DFT results

According to LAK on r2SCAN geometries, an O atom (bonded to 3 Ga; 3.52 Å from the defect) at interstitial H (charge -1; as a hydroxyl; nearest metals Ga at 2.4 Å, Ga at 2.5 Å, Zn at 2.5 Å, Zn at 2.7 Å and In at 2.9 Å) in low-density amorphous InGaZnO4 (5.53 g/cm³) (remark: such values missed their lab check; a learned potential made the glass; metals trap two of the electrons, and in HSE06 such forms are almost never as stable as charge +1; includes a lasting rearrangement of the glass) has a quadrupole coupling C_Q of ¹⁷O of 5.24 MHz.

At the r2SCAN ΔSCF on r2SCAN+rVV10 geometries level, a Hf atom (in Cl2HHfSe; bonded to 2 Cl and Se, and to 2 O of the surface) of the adsorbed product of the step O-HfCl3* + H2Se → O-HfCl2(SeH)* + HCl (earlier: HfCl4 binds at O-H and loses Cl as HCl) on α-cristobalite SiO2(101) with 4.9 single silanols per nm² (coverage 0.61 per nm²) (remark: its lab check passed, but had no case like this; its calibration, in a metal, may not carry over; the product may have lower forms; less sure for a transition metal in a compound) shows a core-level Hf 4f7/2 binding energy (from the vacuum level of the adsorbate-free surface, calibrated to one measured line) of 22.93 eV.